First-principles data

| formula | symmetry | functional | calculated G0W0+SOC direct band gap [eV] | calculated G₀W₀+SOC gap difference Eg(direct) − Eg(fundamental) [eV] |
|---|---|---|---|---|
| orthorhombic ZnBe2Te3 | Imm2, #44 | G0W0 from r2SCAN (with r2SCAN's spin-orbit coupling added) | 3.33 | 0.47 |